Calculated properties

| compound | case | functional | remark | result |
|---|---|---|---|---|
| clean Si$_{0.5}$Ge$_{0.5}$(100)-p(2×2) with buckled dimers | surface Si atom (bonded to 3 Ge, and to F of the adsorbate; 0.4 Å below the adsorbate-free surface's top heavy atom) beside reacted F2 (split into 2 × F (on Si)), coverage 0.82 × 10¹⁴ cm⁻² | HSE06 ΔSCF on r2SCAN+rVV10 geometries | one random arrangement of the alloy; other products may be lower | core-level Si 2p3/2 binding energy (from the vacuum level of the adsorbate-free surface, calibrated to one measured line) 105.06 eV; core-level Si 2p3/2 binding-energy shift (relative to the substrate's own line) 0.83 eV |
| bare β-Si3N4(0001) | surface Si atom (bonded to 3 N, and to O of the adsorbate; 0.2 Å below the adsorbate-free surface's top heavy atom) beside reacted Mo(CO)6 (split into C5MoO5 (on N and Si) and CO (on N and Si)), coverage 0.67 per nm² | HSE06 ΔSCF on r2SCAN+rVV10 geometries | its lab check passed, but had no case like this; the surface is metastable, as it has a lower form; other products may be lower | core-level Si 2p3/2 binding energy (from the vacuum level of the adsorbate-free surface, calibrated to one measured line) 108.11 eV; core-level Si 2p3/2 binding-energy shift (relative to the substrate's own line) 1.30 eV |
| Si(100)-(2×1), with one H on each dimer atom | surface Si atom (bonded to H and 2 Si, and to O of the adsorbate; 0.1 Å above the adsorbate-free surface's top heavy atom) beside intact adsorbed OH, coverage 0.85 per nm² | r2SCAN ΔSCF on r2SCAN+rVV10 geometries | its lab check passed, but had no case like this; a bond of the surface opens | core-level Si 2p3/2 binding energy (from the vacuum level of the adsorbate-free surface, calibrated to one measured line) 104.94 eV; core-level Si 2p3/2 binding-energy shift (relative to the substrate's own line) 1.10 eV; initial-state part of the Si 2p3/2 shift (relative to the substrate's own line) 0.46 eV; final-state (screening) part of the Si 2p3/2 shift (relative to the substrate's own line) 0.64 eV |